Calculated properties

We ran DFT-LDA on the Sc3Pd2(110) surface in P4/mmm (9.2 Å film) and found that its density of states within about 0.2 eV of the Fermi level is 0.991 states/eV per atom.
We ran DFT (r2SCAN) on Cu8Sn in I4/mmm and found that its density of states within about 0.4 eV of the Fermi level is 0.297 states/eV per atom.
When Cd3Hg3Zn2Se8 in Cmm2 is calculated with evGW0@r2SCAN, the calculated widest gap near the Fermi level is 0.637 eV and the calculated gap between filled and empty levels is 0.637 eV.
We ran vdW-DF3-opt2 on Bi2OSF2 in Pmc21 and found that its hole mass (harmonic mean over directions) is 1.268 m_e.